Task: estimate the r²SCAN+rVV10 result for Li1 P1 Rb2 S4 (P-1, no. 2).
Answer: energy spacing of the two uppermost valence bands 0.01 eV

Task: estimate the r²SCAN+rVV10 result for C12H9BrN2O (P-1, no. 2).
Answer: average volume of carbon atoms by Bader partitioning 9.9 Å³, average volume of hydrogen atoms by Bader partitioning 5.9 Å³, average volume of oxygen atoms by Bader partitioning 17.0 Å³, average volume of nitrogen atoms by Bader partitioning 14.0 Å³ and average volume of bromine atoms by Bader partitioning 37.5 Å³